RPBE//r2SCAN+rVV10 gives the etch step (*Ge)(*GeH)2GeBr + HBr(g) → (*Ge)(*GeH)GeBr2 + *GeH2 (HBr breaking the Ge-Ge chain bond) on (110)-oriented germanium in which every top surface atom carries one H atom (cell area 1.36 nm²) (remark: not checked against measurements) an adsorption energy of the pre-reaction complex (negative if exothermic) of -0.02 eV and an E(product) − E(separated reactants) of 1.65 eV. HSE06-D3(BJ)//r2SCAN+rVV10 with a ωB97M-V cluster correction gives the reaction SiH2(NEt2)2 → SiH2(NEt2)* + NEt2* (dissociative adsorption) on adsorbate-free α-quartz SiO2(0001) slab capped by siloxane linkages (cell area 1.44 nm²) (remark: not checked against measurements) an energy of adsorption of the unreacted species (exothermic taken as negative) of -0.69 eV. HSE06-D3(BJ)//r2SCAN+rVV10 gives the reaction O-H* + Ta(NMe2)5 → O-Ta(NMe2)4* + HNMe2 (first ligand exchange) on 2×1-reconstructed silicon (100) surface with each dimer capped by one OH and one H, every OH at the same end along the row (cell area 1.18 nm²) (remark: not checked against measurements) an energy of adsorption of the unreacted species (exothermic taken as negative) of -0.93 eV, a ΔE_rxn (separated reactants → separated products) of -1.47 eV, an energy of the separated products relative to the separated reactants for the best site identified of -1.80 eV, a pre-desorption reaction energy E_rxn (vs. separated reactants) of -2.33 eV and a desorption energy of the gas-phase product of 0.85 eV.